DFT results

- LiLa2NbO6 (P21/c), (010) surface, 5.8 Å film: DFT (r2SCAN) ionization potential (IP) 5.4 eV
- LaGaSe₂ (Cmcm), (110)-oriented surface, 8.2 Å thick film: hybrid DFT (HSE06) ionization potential (IP) 4.1 eV
- ordered AlP₀.₅As₀.₅ (Pca2₁), (100)-oriented surface, 10.2 Å thick film: sX-LDA ionization potential (IP) 6.0 eV
- KYO₂ (P6₃/mmc), (112̄0)-oriented surface, 6.9 Å thick film: r2SCAN+D3(BJ) ionization potential (IP) 3.5 eV
- ordered W₀.₄Mo₀.₆S₁.₈Se₀.₂, ultrathin sheet: DFT-PBEsol (remark: doubtful) ionization potential (IP) 5.7 eV
- ordered Mg₀.₅Cd₀.₂₅Zn₀.₂₅Se (Cm), (010)-oriented surface, 6.3 Å thick film: HISS ionization potential (IP) 6.9 eV
- CaHgO₂ (P6₃/mmc), (112̄0)-oriented surface, 8.9 Å thick film: SOGGA ionization potential (IP) 4.6 eV
- NaAlSe2 (C2/c), (010) surface, 13.2 Å film: HSEsol ionization potential (IP) 6.6 eV